Calculated properties

Crystal	Space group	Method	Volume-normalized absorption cross section of a small nanosphere in water (400–700 nm) [μm²/μm³]	Volume-normalized absorption cross section of a small nanosphere in water (700–1350 nm) [μm²/μm³]
O1 Pt2 Y4	P2_1/m, monoclinic	r2SCAN	27	7.3